Calculated properties

tetragonal Pb2ClF5 in I4mm, #107 | PET-MAD-S 1.6 (machine-learned potential) (remark: doubtful: the cell and its end members may not have kept one structure) | mixing energy relative to PbF3 and PbCl3 in the Fm-3m structure 1.039 meV/atom